Computed values

With r2SCAN on HSE06 geometries, we obtain for a nearest-neighbor C_N–Hf_Al pair in wurtzite aluminum nitride (charge -1, spin 1/2, about Cs symmetry, nucleus: Al with 4 N at 1.85 to 1.90 Å, 5.32 Å from the atom with the most spin, mean of 2 alike) (remark: the sign means little, as η is near 1) a quadrupole coupling eQVzz/h of ²⁷Al of 2.93 MHz.